HSE06 hybrid DFT run on O vacancy in TiN(001)/a-HfO₂/TiN(001), interface #2, 5.5 Å from the electrode's outermost atomic layer, in amorphous HfO₂, CN = 3 (Hf), 8.6×10¹³/cm² (remark: one site in one model; includes another atom's leaving its site) finished: charge state at the electrode's Fermi level = 2 e, number of Bader electrons that the electrode gains from the defect = 0.88, shortest distance across the vacancy, Hf-Hf = 3.63 Å